Calculated properties

HSE06 on r2SCAN geometries run on amorphous In-Ga oxide (In:Ga = 2:1), O atom (bonded to 4 In; 2.82 Å from the defect) at an O vacancy holding one H (charge -1; as H on metal; the missing O was bonded to 2 In and 2 Ga; nearest metals In at 1.9 Å, Ga at 1.9 Å, Ga at 2.1 Å, In at 2.6 Å and Ga at 3.5 Å) (remark: such values missed their lab check; a learned potential made the glass; metals trap two of the electrons, and in HSE06 such forms are almost never as stable as charge +1) finished: quadrupole coupling C_Q of ¹⁷O = -2.18 MHz
optB88-vdW//rev-vdW-DF2 run on decomposition of adsorbed Si₃H₈ to adsorbed SiH₃SiHSiH₃ and adsorbed H on silicon-terminated C54 TiSi₂(111) with 15.4 preadsorbed fluorine atoms per square nanometer, in-plane cell area 1.36 nm² (remark: the same calculation in rev-vdW-DF2 missed its lab check on clean surfaces' barriers; the surface itself rearranges; the layer rearranges into a lower form than its reference; an adsorbed state may be short-lived; it may split as it lands; the layer has a lower arrangement that the search missed; counts from the reactant's rearranged layer; the top may be too high, as its layer is in a higher form than the reactant's; may include a further rebuilding of the surface) finished: activation barrier from the adsorbed reactant = 2.29 eV
DFT (PBEsol) run on tetragonal (P42/nmc) Hf0.5Zr0.5O2 with Al on 9.38% of the cation sites and V on 9.38% of the cation sites, stress-free, one quasi-random Hf13Zr13Al3V3O64 cell (remark: the same calculation in r2SCAN+rVV10 missed its lab check; the tetragonal cell is distorted, and is tetragonal only on average) finished: energy relative to the polar Pca21 phase = -43.2 meV per formula unit
PBEsol ΔSCF on HSE06 geometries run on cation-terminated In₀.₅Ga₀.₅As(001)/Al₂O₃ heterostructure, O atom (bonded to 3 Al at 1.77 to 1.80 Å; 2.2 Å from the defect's centre; 2.7 Å into the amorphous Al2O3 from the interface) at an O vacancy (charge +2; 1.7 Å into the amorphous Al2O3 from the interface) in a stack (remark: atoms' shifts narrowly missed their lab check; one small model of the interface; the alloy is an ordered stand-in) finished: core-level O 1s binding-energy shift (relative to the mean line inside the amorphous Al2O3 without the defect) = 1.17 eV, initial-state part of the O 1s shift (relative to the mean line inside the amorphous Al2O3 without the defect) = 1.21 eV, final-state (screening) part of the O 1s shift (relative to the mean line inside the amorphous Al2O3 without the defect) = -0.04 eV
DFT (r2SCAN) run on cubic Y2O3 (space group Ia-3), Al on Y's site next to N on O's site, charge +3, C1 symmetry, local vibrational mode: the 2nd highest of 6 (remark: its lab check passed, but had no case like this) finished: harmonic wavenumber = 765 cm-1, harmonic wavenumber (¹⁸O in place of ¹⁶O at an O 1.76 Å from the defect's Al) = 750 cm-1
r2SCAN+rVV10//rev-vdW-DF2 run on Ru(CH₂CHCH₂)₂* + O* -> Ru(CH₂CHCH₂)* + CH₂CHCH₂O* on Ru (0001) (remark: the same calculation in rev-vdW-DF2 missed its lab check; the saddle is only one stage's, and another may be higher; a lower path, on which other bonds change too, may exist; the barrier may be far too high, as the path may not begin at the reactant's lowest pose; DFT didn't follow the whole path) finished: activation barrier from the separately adsorbed reactants = 2.82 eV
ωB97X-D3(BJ) run on the reactant complex of the gas-phase protolysis WBr4F + HF → WBr3F2 + HBr, doublet finished: H-Br distance (bond that the reaction forms) = 2.46 Å, H-Br Mayer bond order (bond that the reaction forms) = 0.06
r2SCAN ΔSCF on r2SCAN+rVV10 geometries run on SiO₂ (amorphous, 4.1 surface F per nm²), N atom (bonded to 2 C and Mo, and to Si of the surface) of intact adsorbed Mo(NtBu)2(NMe2)2, areal coverage of 0.69 per square nanometer (remark: its lab check passed, but had no case like this; one small patch, and a learned potential made the glass; the surface is metastable, as it has a lower form) finished: core-level N 1s binding energy (from the vacuum level of the adsorbate-free surface, calibrated to one measured line) = 404.89 eV
r2SCAN + Landauer transport run on P_Ni at the Σ7 (321)[1̄11] STGB in CsCl-type NiAl, with 1.09 solute atoms per square nanometre (remark: this method missed its lab check on pure metals' clean boundaries; may not be converged) finished: specific resistance added to the clean boundary's = 0.219 fΩ m², specific resistance = 0.958 fΩ m², mean electron reflection probability = 50.0 %, Landauer conductance per area = 0.5218 ×10¹⁵ S/m²
transition-state theory on HSE06-D3(BJ)//r2SCAN+rVV10 run on β-Si₃N₄(0001) (NH₂: 6.0 nm⁻², NH: 6.0 nm⁻²), etch step (*N)Si(OH)3 + H2O(g) + H2O(g) → *NH + H2O(g) + Si(OH)4(g) (H2O breaking the last Si-N back bond, with a second H2O as the proton's relay; once the site has reacted with 2 H2O), simulation cell of 1.50 nm² (remark: r2SCAN+rVV10 missed its lab check on barriers) finished: log10 of the rate constant of crossing the barrier in s⁻¹ (from the adsorbed state, 25 °C) = -20.3, log10 of the rate constant of crossing the barrier in s⁻¹ (from the adsorbed state, 250 °C) = -6.1, log10 of the rate constant of crossing the barrier in s⁻¹ (from the adsorbed state, 600 °C) = 1.5
DFT (r2SCAN) run on a-InGaZnO (In:Ga:Zn = 4:1:1), Zn atom (bonded to 4 O; 3.54 Å from the defect) at interstitial H (charge +1; as a hydroxyl; nearest metals Ga at 2.7 Å, In at 2.7 Å, In at 2.8 Å, In at 2.9 Å and In at 3.0 Å) (remark: such values missed their lab check; a learned potential made the glass; includes a lasting rearrangement of the glass) finished: quadrupole coupling C_Q of ⁶⁷Zn = -23.4 MHz, field-gradient asymmetry η = 0.69
HSE06-D3(BJ)//r2SCAN+rVV10 run on InF3(01-12), ligand transfer F* + HBr → Br* + HF, which hands Br to a top In atom (originally bonded to 6 F), 1.17 nm² cell (remark: not checked against measurements) finished: adsorption energy before reaction (negative if bound) = -0.33 eV, reaction energy (from the separated reactants to the separated products) = -0.66 eV, reaction energy (from the separated reactants to the adsorbed products, before desorption) = -1.18 eV, desorption energy of the gaseous product = 0.52 eV